First-principles data

With GFN1-xTB (tight binding), we obtain for 2H-tungsten disulfide (#194) (+2% (0001) biaxial strain, out-of-plane dimension fixed) (remark: doubtful: it relaxed to a cell whose proportions differ from the given one's by over 8%) an energy relative to the unstrained cell of 10.01 meV/atom and a mean in-plane stress, positive in tension of 4.513 GPa.
Calculations on Al2S2IBr (#8) (shear strain of +2.4% between the [010] and [100] directions) with rVV10 yield an energy relative to the unstrained cell of 0.429 meV/atom and a shear stress of 0.205 GPa.
With PET-OMat-S (machine-learned potential), we obtain for RbTlCuAuI4 (#5) (-1% [100] uniaxial strain) an energy relative to the unstrained cell of 0.154 meV/atom and a uniaxial stress, positive in tension of -0.116 GPa.
Calculations on CsRbGeCl4 (I4mm) (+1% uniaxial strain along [110]) with PET-MAD-S 1.6 (machine-learned potential) yield an energy relative to the unstrained cell of 0.221 meV/atom and a uniaxial stress, positive in tension of 0.215 GPa.
Calculations on corundum vanadium sesquioxide (#167) ((10-10) biaxial strain, ε = -1%) with HSE06 (remark: doubtful) yield an energy relative to the unstrained cell of 2.194 meV/atom and a mean in-plane stress, positive in tension of -3.422 GPa.
With WC, we obtain for AlBAs2 (#115) ((100) biaxial strain, ε = -2%) an energy relative to the unstrained cell of 10.60 meV/atom and a mean in-plane stress, positive in tension of -4.673 GPa.
With HSE06, we obtain for AgCu2I4 (#111) ((001) biaxial strain, ε = +1.2%) an energy relative to the unstrained cell of 0.294 meV/atom and a mean in-plane stress, positive in tension of 0.215 GPa.
With LDA, we obtain for In3Al2P2As3 (R3m) (+1% biaxial strain in the (0001) plane) an energy relative to the unstrained cell of 2.171 meV/atom and a mean in-plane stress, positive in tension of 1.404 GPa.